We ran r2SCAN+rVV10//rev-vdW-DF2 on CHCHO* + O* -> CHCO* + OH* on Ir (100) (remark: the same calculation in rev-vdW-DF2 missed its lab check; a much lower path may exist) and found that its activation energy E_a (reference: reactants adsorbed separately) is 1.71 eV.